Computed values

With r²SCAN with half a core hole, we obtain for an O atom (of a hydroxyl; neighbours Zn at 2.05 Å (which has 4 O), In at 2.20 Å (6 O), In at 2.50 Å (6 O); H at 0.970 Å; 0.97 Å from the defect) at interstitial H (charge +1; as a hydroxyl; nearest metals Zn at 2.4 Å, In at 2.5 Å, Zn at 2.7 Å, In at 2.7 Å and Ga at 3.0 Å) in amorphous In-Ga-Zn-O (In:Ga:Zn = 2:1:3) (1 eV broadening, energy scale calibrated to ZnO's measured peak) (remark: not checked against measurements; a learned potential made the glass; includes a lasting rearrangement of the glass) a peak cross-section of the O K-edge absorption (1st of 3 peaks) of 1.07 Mb, a peak cross-section of the O K-edge absorption (2nd of 3 peaks) of 1.13 Mb and a peak cross-section of the O K-edge absorption (3rd of 3 peaks) of 1.00 Mb.
Calculations on an O atom (neighbours Zn at 1.99 Å (which has 4 O), Zn at 2.02 Å (4 O), Zn at 2.05 Å (4 O), Zn at 2.20 Å (4 O)) in amorphous In-Zn oxide (In:Zn = 1:5) (defect-free, quenched sample 5, 1 eV broadening, energy scale calibrated to ZnO's measured peak) with r²SCAN with half a core hole (remark: not checked against measurements; a learned potential made the glass) yield a peak cross-section of the O K-edge absorption (1st of 3 peaks) of 1.04 Mb, a peak cross-section of the O K-edge absorption (2nd of 3 peaks) of 1.34 Mb and a peak cross-section of the O K-edge absorption (3rd of 3 peaks) of 0.60 Mb.
Calculations on an O atom (neighbours Ga at 1.84 Å (which has 4 O), Ga at 1.85 Å (4 O), Ga at 1.87 Å (4 O)) in amorphous In-Ga-Zn oxide (In:Ga:Zn = 1:4:1) (defect-free, quenched sample 3, 1 eV broadening, energy scale calibrated to ZnO's measured peak) with LAK with a full core hole on r²SCAN geometries (remark: not checked against measurements; a learned potential made the glass) yield a peak cross-section of the O K-edge absorption (1st of 2 peaks) of 1.28 Mb and a peak cross-section of the O K-edge absorption (2nd of 2 peaks) of 1.03 Mb.
Calculations on an O atom (of a hydroxyl; neighbours Zn at 2.00 Å (which has 4 O), Zn at 2.06 Å (4 O), Zn at 2.11 Å (4 O); H at 0.987 Å; 0.99 Å from the defect) at interstitial H (charge +1; as a hydroxyl; nearest metals Zn at 2.4 Å, Zn at 2.4 Å, Zn at 2.7 Å, In at 2.8 Å and Ga at 2.9 Å) in reduced-density amorphous InGaZnO$_4$ (ρ = 5.24 g cm⁻³) (1 eV broadening, energy scale calibrated to ZnO's measured peak) with r²SCAN with half a core hole (remark: not checked against measurements; a learned potential made the glass; includes a lasting rearrangement of the glass) yield a peak cross-section of the O K-edge absorption (the only peak) of 1.48 Mb.
Calculations on an O atom (of a hydroxyl; neighbours Zn at 1.92 Å (which has 4 O), Zn at 1.95 Å (4 O); H at 0.991 Å; 0.99 Å from the defect) at interstitial H (charge +1; as a hydroxyl; nearest metals Zn at 2.5 Å, Zn at 2.5 Å, Zn at 2.6 Å, Zn at 2.8 Å and Zn at 2.9 Å) in amorphous gallium zinc oxide with an atomic Ga:Zn ratio of 1:5 (1 eV broadening, energy scale calibrated to ZnO's measured peak) with r²SCAN with half a core hole (remark: not checked against measurements; a learned potential made the glass; includes a lasting rearrangement of the glass) yield a peak cross-section of the O K-edge absorption (1st of 2 peaks) of 0.64 Mb and a peak cross-section of the O K-edge absorption (2nd of 2 peaks) of 1.41 Mb.
With LAK with a full core hole on r²SCAN geometries, we obtain for an O atom (neighbours Ga at 1.98 Å (which has 5 O), In at 2.08 Å (5 O), In at 2.16 Å (6 O)) in amorphous indium gallium oxide with an atomic In:Ga ratio of 2:1 (defect-free, quenched sample 4, 1 eV broadening, energy scale calibrated to ZnO's measured peak) (remark: not checked against measurements; a learned potential made the glass) a peak cross-section of the O K-edge absorption (1st of 2 peaks) of 0.99 Mb and a peak cross-section of the O K-edge absorption (2nd of 2 peaks) of 0.86 Mb.
Calculations on an O atom (neighbours Ga at 1.91 Å (which has 4 O), Ga at 1.92 Å (4 O), Ga at 1.98 Å (4 O); 2.19 Å from the defect) at an O vacancy (charge +2; the missing O was bonded to 3 Ga; nearest metals Ga at 1.8 Å, Ga at 1.8 Å, Ga at 2.3 Å, Zn at 3.3 Å and Zn at 3.4 Å) in amorphous gallium zinc oxide with an atomic Ga:Zn ratio of 1:1 (1 eV broadening, energy scale calibrated to ZnO's measured peak) with r²SCAN with a full core hole (remark: not checked against measurements; a learned potential made the glass; includes a lasting rearrangement of the glass) yield a peak cross-section of the O K-edge absorption (1st of 2 peaks) of 1.35 Mb and a peak cross-section of the O K-edge absorption (2nd of 2 peaks) of 1.09 Mb.
With LAK with a full core hole on r²SCAN geometries, we obtain for an O atom (neighbours Zn at 1.92 Å (which has 4 O), Zn at 1.97 Å (4 O), Ga at 2.03 Å (5 O), In at 2.23 Å (6 O)) in amorphous In-Ga-Zn-O (In:Ga:Zn = 1:3:6) (defect-free, quenched sample 5, 1 eV broadening, energy scale calibrated to ZnO's measured peak) (remark: not checked against measurements; a learned potential made the glass) a peak cross-section of the O K-edge absorption (1st of 3 peaks) of 1.14 Mb, a peak cross-section of the O K-edge absorption (2nd of 3 peaks) of 0.67 Mb and a peak cross-section of the O K-edge absorption (3rd of 3 peaks) of 0.50 Mb.
Calculations on an O atom (neighbours In at 2.17 Å (which has 5 O), In at 2.20 Å (5 O), In at 2.29 Å (5 O), In at 2.45 Å (5 O); 2.4 Å from the defect) at an O vacancy (charge +2; the missing O was bonded to 3 In; nearest metals In at 2.5 Å, In at 2.6 Å, In at 2.6 Å, In at 3.4 Å and In at 3.4 Å) in amorphous In-Zn oxide (In:Zn = 5:1) (1 eV broadening, energy scale calibrated to ZnO's measured peak) with r²SCAN with a full core hole (remark: not checked against measurements; a learned potential made the glass) yield a peak cross-section of the O K-edge absorption (1st of 3 peaks) of 1.44 Mb, a peak cross-section of the O K-edge absorption (2nd of 3 peaks) of 0.66 Mb and a peak cross-section of the O K-edge absorption (3rd of 3 peaks) of 0.37 Mb.
With r²SCAN with a full core hole, we obtain for an O atom (neighbours Ga at 2.07 Å (which has 5 O), In at 2.13 Å (6 O), In at 2.16 Å (6 O), In at 2.27 Å (6 O)) in amorphous In-Ga-Zn-O (In:Ga:Zn = 3:2:1) (defect-free, quenched sample 7, 1 eV broadening, energy scale calibrated to ZnO's measured peak) (remark: not checked against measurements; a learned potential made the glass) a peak cross-section of the O K-edge absorption (1st of 2 peaks) of 1.00 Mb and a peak cross-section of the O K-edge absorption (2nd of 2 peaks) of 0.86 Mb.
Calculations on an O atom (neighbours Ga at 1.83 Å (which has 5 O), Zn at 1.88 Å (4 O), Zn at 1.94 Å (4 O)) in amorphous gallium zinc oxide with an atomic Ga:Zn ratio of 1:2 (defect-free, quenched sample 6, 1 eV broadening, energy scale calibrated to ZnO's measured peak) with r²SCAN with a full core hole (remark: not checked against measurements; a learned potential made the glass) yield a peak cross-section of the O K-edge absorption (1st of 3 peaks) of 0.86 Mb, a peak cross-section of the O K-edge absorption (2nd of 3 peaks) of 0.88 Mb and a peak cross-section of the O K-edge absorption (3rd of 3 peaks) of 0.43 Mb.